Crystal & Symmetry & System & Functional & Remark & Result \\
\hline
tetragonal BeMnTe2 & I-42d, tetragonal & - & RS-DDH & - & strong-absorption onset (α = 10 μm⁻¹) 3.151 eV; reflectance at 589 nm 22.55 %; real part of the complex refractive index at 589 nm 2.808; Im(ñ) at 589 nm 0.000; real part of the complex refractive index at 193 nm 2.541; Im(ñ) at 193 nm 2.127 \\
tetragonal Hf3Pd5 & P4/mmm, tetragonal & - & PBEsol & - & incompressibility 179 GPa \\
tetragonal Cs2La2Bi2S & I4/mmm, tetragonal & - & r2SCAN & - & electronic DOS in a window of about ±0.2 eV centered on the Fermi energy 0.458 states/eV per atom \\
Ta4SnC2Se & P-6m2 & +3% uniaxial strain along [1-100], other dimensions held & PET-MAD-S 1.6 (machine-learned potential) & - & strain energy E_s 10.08 meV atom⁻¹; uniaxial stress (tension positive) 6.869 GPa \\
Ta3ReS6Se2 & Imm2 & -3% biaxial strain in the (010) plane & HSE06+D3(BJ) & - & electronic DOS in a window of about ±0.4 eV centered on the Fermi energy 0.277 states/eV per atom \\
In2Hf2O7 & C2/m & - & DD-RSH-CAM & - & calculated direct gap E_g,dir 5.843 eV \\
W3Ru2Ni & P4/mmm & - & HSE03 & - & softest optical mode frequency at q = 0 (negative if unstable) 81.22 cm-1 \\
rhombohedral cesium hexafluoroiodate(V) (CsIF6) & R-3m, rhombohedral & - & LDA & - & volume per atom 17.9 Å³/atom \\
cubic Rb3RhH6 & Fm-3m, cubic & at 3 gigapascals & AK13 & - & calculated direct gap E_g,dir 4.381 eV \\
tetragonal Ca2NiN2 & I4/mmm, tetragonal & - & PBEsol & doubtful: it relaxed to a cell whose proportions differ from the given one's by over 8% & maximum spin magnetic moment on a single atom 0.912 μB \\
orthorhombic Pb2SnS3 & Amm2, orthorhombic & uniaxially strained by -1.5% along [001], zero transverse strain & r²SCAN+rVV10 & - & electron effective mass 0.24 m₀ \\
orthorhombic Pd4NiCuSn2 & Pmmm, orthorhombic & - & HSE06 & - & E_f -0.49 eV atom⁻¹ \\
orthorhombic In4PAsSb2 & Ama2, orthorhombic & - & PET-OMAD-S (machine-learned potential) & - & volume per atom 30.5 Å³/atom \\
tetragonal Mo2WAl & P4/mmm, tetragonal & - & optPBE-vdW & - & incompressibility 217 GPa \\
Cu2CdSnTe4 & I-42m & -2.4% biaxial strain in the (110) plane & r2SCAN & - & strain energy E_s 10.10 meV atom⁻¹; average of the two in-plane principal stresses (tension taken as positive) -2.195 GPa \\
tetragonal Ta4RhFe3 & P4/mmm, tetragonal & - & PET-OMat-S (machine-learned potential) & - & softest optical mode frequency at q = 0 (negative if unstable) 91.35 cm-1 \\